With DFT (r2SCAN), we obtain for MnFeB in C2/m a mass density of 7.14 g/cc, a formation energy with respect to competing phases of 88 meV per atom, a cohesive energy per atom of 4.92 eV per atom and a density of states at the Fermi energy of 0.39 per eV per atom. With DFT (r2SCAN), we obtain for Fe$_{3}$Ga$_{2}$Mn$_{3}$ in Pmmm a cell volume per atom of 13 Å3/atom. With DFT (r2SCAN), we obtain for CaCu$_{3}$Ga$_{2}$(20$\bar{2}$1) in P6/mmm a surface energy σ of 1.1 J/m2. Calculations on Zr4Ni3Rh in Pmm2 with DFT (r2SCAN) yield an rms group velocity of electrons at the Fermi energy of 3.23 10⁵ m/s, a ħω_p,a of 3.53 eV, a plasma energy along the b direction of 3.47 eV and a plasma frequency ω$_{p}$ along c of 3.04 eV. Calculations on Al$_{4}$Sb$_{2}$SnTe in I$\bar{4}$2m with phonons at Γ and the response to a field (r2SCAN+rVV10) yield a static dielectric constant ε$_{s}$ (AMSET input) of 12.4 and an effective polar optical phonon energy of 35 meV. Calculations on zinc-blende AlAs in F$\bar{4}$3m with Boltzmann equation in the hybrid HSE06 yield a max-to-min anisotropy ratio of the phonon thermal conductivity at 300 K from HSE06 BTE calculations of 1.00, a smallest principal value of the HSE06 BTE lattice thermal conductivity tensor at 300 K of 98.08 W m-1 K-1, a mean relative phonon linewidth at 300 K (HSE06) of 0.2 % and a HSE06-BTE ⟨κ$_{l}$⟩ at 300 K of 98.08 W m-1 K-1. In experiments on it, the thermal conductivity is 84 W/(m K) (sphalerite, 300 K). Calculations on the (001) surface of Zr4WN4 in I4/m with DFT (r2SCAN) yield a surface energy σ of 1.8 J/m2. With DFT (PBEsol), we obtain for MoSc in Pm$\bar{3}$m a heat of formation of 0.4 eV per atom.